TiHfCN (P4/mmm) by DFT (PBE) -> K<sub>0</sub> 257 GPa
Ag1 Au1 (R-3m) by DFT (LDA) -> K<sub>0</sub> 161 GPa
Sr3ZrTi2O9 (P-3m1), +1.5% biaxial strain in the (11-20) plane by DFT (PBEsol) -> effective mass of electrons 0.57 m₀
FePtNi6 (Pmm2) by SCAN (remark: doubtful: it includes the strain energy of another functional's geometry) -> formation energy per atom -0.10 eV per atom